First-principles data

a-InGaZnO4 (cooling rate 3 K/ps), O atom (bonded to 2 In and 2 Ga; 1.77 Å from the defect) at an O vacancy holding one H (charge +1; as H on metal; the missing O was bonded to 3 Ga; nearest metals Ga at 1.6 Å, Ga at 2.1 Å, Ga at 2.7 Å, Ga at 2.8 Å and In at 3.3 Å) by r2SCAN (remark: not checked against measurements; a learned potential made the glass; includes a lasting rearrangement of the glass; without the cell's charged background, about 0.2 eV higher per unit of positive charge; with the core hole its sign may differ) -> initial-state O 1s core-level shift (CLS) from the mean O binding energy in the defect-free film 0.03 eV, O 1s binding energy shift without final-state effects, relative to the same atom in the absence of the defect 0.51 eV